Computed values

We ran PBEsol ΔSCF on r2SCAN+rVV10 geometries on a surface O atom (bonded to 3 Hf, and to Al of the adsorbate; 1.1 Å below the adsorbate-free surface's top heavy atom) beside intact adsorbed AlCl3 on monoclinic HfO2(-111) hydroxylated to 2.3 bridged and 2.3 terminal OH groups/nm² (surface concentration Γ = 0.76 nm⁻²) (remark: its lab check passed, but had no case like this) and found that its O 1s binding energy (referenced to the vacuum level of the adsorbate-free surface, calibrated to one measured line) is 535.43 eV and its O 1s binding energy shift relative to the substrate peak is 0.09 eV.

We ran PBEsol ΔSCF on r2SCAN+rVV10 geometries on an O atom (in Cl3H3HfO4Ta; bonded to H, Ta and Hf) of the adsorbed product of the step Ta-O-H* + HfCl4 → Ta-O-HfCl3* + HCl (earlier: TaCl5 binds at O-H and loses Cl as HCl, then H2O replaces the grafted group's Cl with OH, releasing HCl (four times)) on α-cristobalite SiO2 (101) with silanol number αOH = 4.9 nm⁻² (single silanols) (surface concentration Γ = 0.61 nm⁻²) (remark: its lab check passed, but had no case like this; the product may have lower forms) and found that its O 1s binding energy (referenced to the vacuum level of the adsorbate-free surface, calibrated to one measured line) is 538.21 eV and its O 1s binding energy shift relative to the substrate peak is 0.27 eV.